DFT results

WC run on cubic intermetallic CaAgZn4 [F-43m], Ca-site Sr, 1 in 4 (remark: doubtful: it includes the strain energy of another functional's geometry) finished: energy of substitution = 0.56 eV
DFT (PBEsol) run on intermetallic La3Pd6Zn2Al, (10-10)-oriented film, about 10 Å thick (on the ordered crystal's own axes), with Ce for the outermost La (remark: doubtful: the cells may differ in a second way, such as a distortion that only some of them made, so their differences needn't come from the stated change) finished: work function = 3.88 eV
DFT (PBEsol) run on γ-TiAl [P4/mmm], Ti-site Rh, 6.25% Rh finished: mean density of states in a window of roughly ±0.4 eV centred on E_F = 0.884 states/eV per atom
PBEsol+DMFT run on rhombohedral nickel tin oxide NiSnO3 [R-3], (0001) surface plane, 9.2 Å film finished: largest persistent d-electron local moment in the paramagnet = 1.874 μ_B, maximum equal-time d-shell moment = 1.910 μ_B
DFT (r2SCAN) run on monoclinic rubidium cobalt iodide Rb2CoI4 [P21/m], neutral Rb vacancy defect (11-fold site), 28-atom cell finished: net spin magnetic moment per cell = 13 μ_B, maximum local spin moment = 2.550 μ_B
DFT (r2SCAN) run on hexagonal intermetallic BaNi3 [P63/mmc] finished: average volume per atom = 19.2 Å³ per atom
hybrid DFT (HSE06) run on orthorhombic intermetallic Cu5Sn [Cmmm], (100) surface plane, 3.8 Å film finished: mean density of states in a window of roughly ±0.2 eV centred on E_F = 0.197 states/eV per atom
HISS run on ordered In0.75Ga0.25Te0.125Se0.875, free-standing 2D crystal (remark: doubtful) finished: E_vac − E_VBM = 6.49 eV
DFT (r2SCAN) run on tetragonal intermetallic La5Cu2Bi [I4/mcm], Bi-site Pb, 1 in 4 finished: mean density of states in a window of roughly ±0.4 eV centred on E_F = 1.118 states/eV per atom
DFT (r2SCAN) run on rubidium zirconium bromide Rb2ZrBr6, (111)-oriented film, about 12 Å thick (on the ordered crystal's own axes), with Tl for the outermost Rb finished: electron affinity = 3.96 eV
DFT (PBEsol) run on tetragonal intermetallic LaPd4Sn2 [I4/mcm] finished: lowest q = 0 optical phonon frequency ν_opt (minus sign if imaginary) = 45.09 cm⁻¹
DFT (PBEsol) run on Na2HOBr [P21/m], neutral Na vacancy (4-fold site), 30-atom cell (remark: doubtful: the moment doesn't fit the electron count, so bands are partly filled on this k-mesh) finished: net spin magnetic moment per cell = 0.667 μ_B, maximum local spin moment = 0.106 μ_B
vdW-DF3-opt2 run on rhombohedral potassium sodium silver phosphide KNa2Ag3P2 [R-3m], neutral H interstitial defect, 32-atom cell, from the pure elements (remark: doubtful: it includes the strain energy of another functional's geometry) finished: E_form = 0.82 eV
DFT (PBEsol) run on Hf6InGaN [P3m1] finished: bulk modulus B = 130 GPa
PET-OMAD-S (machine-learned potential) run on orthorhombic In2GaTe2Se [Imm2], (100) surface plane, 4.2 Å film finished: E_surf = 0.29 J/m^2
vdW-DF-C09 run on orthorhombic intermetallic AuCu2Zn [Pmm2], (110) surface plane, 8.7 Å film finished: work function = 4.77 eV